wurtzite Al0.67Sc0.33N(0001) capacitor with short-circuited Mo(110) electrodes, 8 cation planes thick, ordered alloy with zigzag chains of the rarer cation, bcc Mo strained to fit the film, abrupt single-domain model, with Hf in place of all the outermost cations at its top interface, polarized away from the top interface
functional: PBEsol on r²SCAN+rVV10 geometries
remark: not checked against measurements
top-interface n-type SBH change from its stoichiometric value: -0.09 eV

Si(100)-(2×1), with one Br on each dimer atom, etch step (*Si)2SiBr2 + HF(g) → (*Si)SiBr2F + *SiH (HF breaking the Si-Si back bond; once the site has reacted with 1 Br2), 1.18 nm² cell
functional: transition-state theory on rev-vdW-DF2//r²SCAN+rVV10
remark: r2SCAN+rVV10 missed its lab check on barriers; includes the strain of a crowded layer; one ligand starts as a bridge to another atom
log10 of the reaction rate per free site in s⁻¹ from the gas phase at 1 Torr and 25 °C: -21.8
log10 of the reaction rate per free site in s⁻¹ from the gas phase at 1 Torr and 250 °C: -11.5
log10 of the reaction rate per free site in s⁻¹ from the gas phase at 1 Torr and 600 °C: -5.8
log₁₀ of the surface reaction rate constant k (s⁻¹) from the adsorbed state at 25 °C: -15.7
log₁₀ of the surface reaction rate constant k (s⁻¹) from the adsorbed state at 250 °C: -4.3

OsAl (Pm-3m), Ir solute, Δμ_i ≤ 0 and vacancy E_f ≥ 0 as the only bounds on the rich limits, no limits from other compounds
functional: optB86b-vdW on r²SCAN geometries
remark: the same calculation in r2SCAN missed its lab check; this route is in doubt
equilibrium activation energy Q for diffusion via Os vacancies in the Os-rich limit, measured from its lowest-energy site: 4.18 eV
equilibrium E_a for Al-vacancy-assisted diffusion from the ground-state site, Os-rich: 8.05 eV
equilibrium E_a for Os-vacancy-assisted diffusion from the ground-state site, Al-rich: 3.45 eV
equilibrium activation energy Q for diffusion via Al vacancies in the Al-rich limit, measured from its lowest-energy site: 10.26 eV

purple plague (AuAl2) (Fm-3m), Ga_Au, Δμ_i ≤ 0 and vacancy E_f ≥ 0 as the only bounds on the rich limits, no limits from other compounds
functional: RPBE on r²SCAN geometries
remark: not checked against measurements
solution energy of Ga under Au-rich conditions, relative to bulk Ga: 1.45 eV
solution energy of Ga under Al-rich conditions, relative to bulk Ga: 0.20 eV

m-hafnium oxide, P_i, charge state +3, free-carrier scattering neglected, defect concentration 1 × 10²⁰ cm⁻³, T = 300 K, RTA
functional: PBEsol (partly with r²SCAN force constants) + T-matrix and Boltzmann transport
remark: the same calculation in r2SCAN missed its lab check on dopants that give free carriers; the defect's scattering is probably a little low; the host's anharmonic force constants fit less well than usual
frequency below which phonons contribute 50% of κ_L: 1.9 THz
MFP below which phonons contribute 50% of the lattice thermal conductivity: 44 nm

bixbyite indium oxide (Ia-3), Na_In, defect charge 0, C2 point symmetry
functional: r²SCAN
average Na–O bond length over 6 bonds to the defect Na: 2.247 Å
oxygen–oxygen bond distance in the defect centre: 1.508 Å
net spin magnetic moment: 0 μB

anatase titanium dioxide, Co_Ti, charge +1, spin 1, about Cs symmetry, nucleus: O with 1 Co at 1.80 Å and 2 Ti at 2.20 to 2.40 Å, 1.8 Å from the atom with the most spin
functional: HSE06
remark: a lower, rearranged state exists
¹⁷O A-tensor eigenvalue of smallest magnitude: 24.6 MHz
¹⁷O principal hyperfine coupling constant (middle by magnitude): 37.7 MHz
largest-magnitude principal value of the ¹⁷O hyperfine tensor: -158 MHz
core-polarization contribution to the ¹⁷O isotropic hyperfine coupling constant: 60.3 MHz

4H-silicon carbide, carbon-on-silicon antisite adjacent to a substitutional vanadium impurity at the silicon site, 4H polytype, charge 0, spin 1/2, on the quasi-cubic site of Si and the quasi-cubic site of Si, about C1 symmetry, nucleus: Si with 4 C at 1.86 to 1.89 Å, 3.13 Å from the atom with the most spin
functional: r²SCAN on HSE06 geometries
remark: rough, as it's sensitive to the k-mesh; the isotropic part lacks core polarization
isotropic hyperfine interaction with the ²⁹Si nucleus: -26.7 MHz
anisotropic ²⁹Si hyperfine constant b (A∥ = a + 2b): -1.16 MHz